DFT results

Formula & Symmetry & Case & Functional & Remark & Calculated band gap [eV] \\
\hline
Ta3Co4Ge2Si2 & No. 71 & - & r²SCAN & - & 0.00 \\
ZrPdIn2(110) & No. 123 & 9.1 Å thick film & HISS & - & 0.00 \\
Hf2Nb2CN2(100) & No. 44 & 11.0 Å thick film & r²SCAN & - & 0.00 \\
Hf2Pt2AlSb & I-42d & (110) surface, 6.6 Å film & HISS+SOC & - & 0.00 \\
Ni4Cu & No. 87 & - & BEEF-vdW & - & 0.00 \\
CaAl2Te4 & P4/nbm & (100) surface, 8.0 Å film & HSE03 & - & 2.55 \\
Ti12Cu3Ni & I4/mmm & - & r2SCAN+rVV10 & - & 0.00 \\
BiGaSe3 & No. 11 & - & HSE06 & - & 1.05 \\
ZrAuGa & P63mc & - & HSE03 & - & 0.00 \\
V5RhPt4 & P4/mmm & (110) surface, 5.7 Å film & HSE06 & - & 0.00 \\
VNiGe(010) & No. 62 & 5.4 Å thick film & PBEsol & doubtful & 0.00 \\
potassium uranate (K2UO4) & No. 139 & (001) facet, 6.6 Å thick film & HSE06 & - & 4.02 \\
W2Ga2Al7 & C2/m & (010) surface, 4.1 Å film & HSE06 & - & 0.00 \\
HfRhPdSn(110) & No. 216 & 9.2 Å thick film & HSE03 & - & 0.00 \\
MgNi4As2(001) & No. 136 & 9.1 Å thick film & HSE06 & - & 0.00 \\
BeCN2 & I-4m2 & - & TASK & - & 4.63 \\
K2TlCl3(001) & No. 71 & 6.7 Å thick film & HSE06 & - & 4.42 \\
Cu2Al & - & thin (001)-oriented layer, around 11 angstroms thick, outermost aluminum swapped out for indium & HISS & - & 0.00 \\
Au4GeO4 & No. 86 & - & r2SCAN0 & - & 2.20 \\
CoPt2Ge4 & No. 12 & - & vdW-DF3-opt2 & - & 0.00 \\
CsHg2TlSe4 & I222 & - & HSE06 & - & 2.11 \\
Zr2Co2Al(100) & No. 127 & 3.4 Å thick film & r2SCAN+rVV10 & - & 0.00 \\
Ca5Pb3 & No. 193 & - & HSE12s & - & 0.00 \\
BaMg2Te2S & No. 44 & - & RS-DDH & - & 2.04 \\